Simulation summary

optB88-vdW//rev-vdW-DF2 predicts that decomposition of adsorbed CHCCHCHC to adsorbed CCHCHC and adsorbed CH on the W(110) surface (remark: the same calculation in rev-vdW-DF2 missed its lab check) has an activation energy from the adsorbed reactant of 0.95 eV.

r²SCAN+rVV10//rev-vdW-DF2 gives the reaction BF3* → BF2* + F* on Ir(211) (remark: the same calculation in rev-vdW-DF2 missed its lab check) an activation energy from the adsorbed reactant of 0.29 eV and a transition-state energy referenced to the vapour-phase reactant of -0.08 eV.

r²SCAN+rVV10//rev-vdW-DF2 gives *SiF₃CH₃ → *SiF₂CH₃ + *F on Mo₃Si(110) (Si-terminated) (remark: the same calculation in rev-vdW-DF2 missed its lab check) an activation energy from the adsorbed reactant of 0.96 eV and a transition-state energy referenced to the vapour-phase reactant of 0.58 eV.

rev-vdW-DF2 predicts that the elementary step C₂H₆* → 2CH₃* on IrAl(110) (Al/Ir-terminated) (remark: this method missed its lab check) has an activation energy from the adsorbed reactant of 2.83 eV and a transition-state energy referenced to the vapour-phase reactant of 2.61 eV.

r²SCAN+rVV10//rev-vdW-DF2 gives the reaction Ti(C6H6)* → Ti(cyclo[CCHCHCHCHCH])* + H* on Si-terminated C54-TiSi2(111) (remark: the same calculation in rev-vdW-DF2 missed its lab check; the barrier may be too low, as DFT didn't follow the whole path) an activation energy from the adsorbed reactant of 1.97 eV.

rev-vdW-DF2 gives the dissociation of adsorbed RuOF₃ into adsorbed RuF₃ and O on Ru(0001) (remark: this method missed its lab check) an activation energy from the adsorbed reactant of 0.36 eV.

RPBE//rev-vdW-DF2 predicts that the surface dissociation step CH₃C(CH₂)NH₂* + * → CH₃C(CH)NH₂* + H* on Al/Ni-terminated NiAl(110) has an activation energy from the adsorbed reactant of 1.16 eV and a transition-state energy referenced to the vapour-phase reactant of 1.01 eV.

RPBE//rev-vdW-DF2 gives the formation of 2 H* from surface-bound H₂ on the (111) facet of Rh with PF₃ already adsorbed at an areal density of 3.0 nm⁻² (1.01 nm² cell) (remark: it may split as it lands) an activation energy from the adsorbed reactant of 0.02 eV.

RPBE//rev-vdW-DF2 gives the surface reaction SiCl₂* → SiCl* + Cl* on the Si-terminated PtSi(011) surface (axes b < a < c) an activation energy from the adsorbed reactant of 0.47 eV and a transition-state energy referenced to the vapour-phase reactant of -0.91 eV.

RPBE//rev-vdW-DF2 gives the reaction CH3CH(CH3)NC(CH3)NC(CH3)2O* → CH3CH(CH3)NC(CH3)N* + CH3C(CH3)O* on Cu(111) an activation energy from the adsorbed reactant of 0.83 eV.

r²SCAN+rVV10//rev-vdW-DF2 predicts that the reaction cyclo[CH2CH2CH2CH2CH2]* → cyclo[CH2CH2CH2CH2CH]* + H* on Si-terminated ZrSi2(021) (axes c < a < b) (remark: the same calculation in rev-vdW-DF2 missed its lab check; the barrier may be too low, as DFT didn't follow the whole path) has an activation energy from the adsorbed reactant of 1.21 eV and a transition-state energy referenced to the vapour-phase reactant of 0.79 eV.

optB88-vdW//rev-vdW-DF2 gives the reaction Ti(NH3)CpCl2* → Ti(HCl)(NH2)CpCl* on N/Ti-terminated TiN(100) (remark: the same calculation in rev-vdW-DF2 missed its lab check; only an estimate, as no saddle converged) an activation energy from the adsorbed reactant of 2.72 eV.

r²SCAN+rVV10//rev-vdW-DF2 predicts that the reaction SiCl3OH* → SiCl2OH* + Cl* on Ru/Si-terminated CsCl-type RuSi(110) (remark: the same calculation in rev-vdW-DF2 missed its lab check) has an activation energy from the adsorbed reactant of 0.85 eV and a transition-state energy referenced to the vapour-phase reactant of 0.13 eV.

rev-vdW-DF2 predicts that the reaction C2H2* → CHC* + H* on Si-terminated NiSi2(111) (remark: this method missed its lab check) has an activation energy from the adsorbed reactant of 1.55 eV and a transition-state energy referenced to the vapour-phase reactant of -0.36 eV.

r²SCAN+rVV10//rev-vdW-DF2 gives the reaction C2H6* → 2 CH3* on Mo(321) (remark: the same calculation in rev-vdW-DF2 missed its lab check) an activation energy from the adsorbed reactant of 1.56 eV and a transition-state energy referenced to the vapour-phase reactant of 1.05 eV.

rev-vdW-DF2 gives the surface dissociation step CHNH* + * → CNH* + H* on Co/Si-terminated CoSi(100) (remark: this method missed its lab check) an activation energy from the adsorbed reactant of 0.93 eV.

rev-vdW-DF2 gives the reaction Mo((CH3)3CN)2(NH2)* → Mo((CH3)3CN)2(NH)* + H* on Mo/N-terminated β-Mo2N(001) (remark: this method missed its lab check; the program warned about an electronic state) an activation energy from the adsorbed reactant of 1.17 eV.

rev-vdW-DF2 predicts that SiF₄* → SiF₃* + F* on Si-terminated tetragonal MoSi₂(112) with 7.3 preadsorbed Si atoms/nm² (1.24 nm² cell) (remark: this method missed its lab check on clean surfaces' barriers; the search may have missed a lower arrangement of the layer) has an activation energy from the adsorbed reactant of 0.61 eV, a transition-state energy referenced to the vapour-phase reactant of 0.34 eV and an ETS(covered) − ETS(clean), both relative to the gas phase of -0.27 eV.

optB88-vdW//rev-vdW-DF2 gives the reaction Ti(N(CH3)2)2Cl2* → Ti(N(CH3)2)Cl2* + N(CH3)2* on Al-terminated Al3Ti(110) (remark: the same calculation in rev-vdW-DF2 missed its lab check) an activation energy from the adsorbed reactant of 0.66 eV and a transition-state energy referenced to the vapour-phase reactant of -1.58 eV.

RPBE//rev-vdW-DF2 gives the splitting of CHNH* into CH* and NH* on the RuAl(100) surface with aluminum as the outermost layer an activation energy from the adsorbed reactant of 1.54 eV.

RPBE//rev-vdW-DF2 gives *SiH₂I → *SiHI + *H on Mo₅Si₃(110) (Si-terminated) an activation energy from the adsorbed reactant of 0.74 eV.

rev-vdW-DF2 predicts that the elementary step Ta(NH)F* → Ta(NH)* + F* on the N-terminated (101̄1) surface of ε-phase TaN (remark: this method missed its lab check) has an activation energy from the adsorbed reactant of 1.01 eV.

r²SCAN+rVV10//rev-vdW-DF2 gives the elementary step CCN* → CN* + C* on the silicon-terminated (011) surface of IrSi (indexed with b < a < c) (remark: the same calculation in rev-vdW-DF2 missed its lab check) an activation energy from the adsorbed reactant of 1.71 eV.

RPBE//rev-vdW-DF2 predicts that C₂H₆_ad → C₂H₅_ad + H_ad on Al-terminated γ-TiAl (110) has an activation energy from the adsorbed reactant of 1.77 eV and a transition-state energy referenced to the vapour-phase reactant of 1.84 eV.

rev-vdW-DF2 gives the reaction CH3N* → CH3* + N* on Si-terminated MnP-type RhSi(011) (axes b < a < c) (remark: this method missed its lab check) an activation energy from the adsorbed reactant of 2.11 eV.

optB88-vdW//rev-vdW-DF2 predicts that HBr* dissociation to Br* and H* on the Al/Sc-terminated Al₃Sc(111) surface (remark: the same calculation in rev-vdW-DF2 missed its lab check; the saddle is mainly another motion than the bond's breaking) has an activation energy from the adsorbed reactant of 0.03 eV and a transition-state energy referenced to the vapour-phase reactant of -0.41 eV.

r²SCAN+rVV10//rev-vdW-DF2 gives CH₃CH₂CH(ads) → CH₃CH₂C(ads) + H(ads) on Ni-terminated δ-Ni₂Si(100) (axes b < a < c) (remark: the same calculation in rev-vdW-DF2 missed its lab check) an activation energy from the adsorbed reactant of 0.64 eV.

r²SCAN+rVV10//rev-vdW-DF2 predicts that SiBr₂CH₃(ads) → SiBrCH₃(ads) + Br(ads) on HfSi(210) (Si termination, b < c < a setting) (remark: the same calculation in rev-vdW-DF2 missed its lab check) has an activation energy from the adsorbed reactant of 0.10 eV.

rev-vdW-DF2 predicts that the surface dissociation step SiHI* + * → SiH* + I* on Ni/Si-terminated NiSi(111) (remark: this method missed its lab check) has an activation energy from the adsorbed reactant of 0.34 eV.

RPBE//rev-vdW-DF2 gives SiHI₂(ads) → SiHI(ads) + I(ads) on TiSi(210) (Si termination, b < c < a setting) (remark: a bond is so stretched that an adsorbate may be little more than its pieces; the path may not begin at the reactant's pose) an activation energy from the adsorbed reactant of 0.08 eV.

optB88-vdW//rev-vdW-DF2 predicts that cyclo[C(CHCH₃)CHCHCHCH](ads) → cyclo[C(CCH₃)CHCHCHCH](ads) + H(ads) over Si-terminated CoSi₂ (111) (remark: the same calculation in rev-vdW-DF2 missed its lab check) has an activation energy from the adsorbed reactant of 0.81 eV and a transition-state energy referenced to the vapour-phase reactant of -0.80 eV.

r²SCAN+rVV10//rev-vdW-DF2 predicts that the splitting of surface-bound SiOC(CH₃)(CHC(CH₃)(O)) into surface-bound acac and one Si adatom on the (0001) face of Co (acac: acetylacetonate) (remark: the same calculation in rev-vdW-DF2 missed its lab check) has an activation energy from the adsorbed reactant of 0.42 eV.